DFT results

r2SCAN meta-GGA gives Tb₂Cu(SO₄)₂(TeO₃)₂ in P1̄ a phonon free energy at 50 K of 79 meV per atom, a phonon free energy at 100 K of 77 meV per atom, a phonon free energy at 200 K of 66 meV per atom, a phonon free energy at 298 K of 49 meV per atom, a phonon free energy at 600 K of -37 meV per atom and a phonon free energy at 1000 K of -205 meV per atom.
r2SCAN meta-GGA gives Lu₅Y₃O₁₂ in I2₁2₁2₁ a phonon free energy at 50 K of 58 meV per atom, a phonon free energy at 100 K of 57 meV per atom, a phonon free energy at 200 K of 47 meV per atom, a phonon free energy at 298 K of 29 meV per atom, a phonon free energy at 600 K of -64 meV per atom and a phonon free energy at 1000 K of -244 meV per atom.